[r2SCAN+rVV10] Si(100)-(2×1), with one H on each dimer atom, etch step (*Si)2(*SiH)SnF + HF(g) → (*Si)(*SiH)SnF2 + *SiH (HF breaking the Sn-Si back bond; Sn in place of the reacting Si atom), 1.18 nm² cell: Sn–F distance of the newly created bond at the product geometry = 1.94 angstrom, Si–H distance of the newly created bond at the product geometry = 1.49 angstrom